First-principles data

Task: estimate the LDA result for CaCu3AuAl8 (C2/m, No. 12) (remark: doubtful: it includes the strain energy of another functional's geometry).
Answer: formation energy referenced to the I4/mmm phases of CaCu4Al8 and CaAu4Al8 -5.219 meV per atom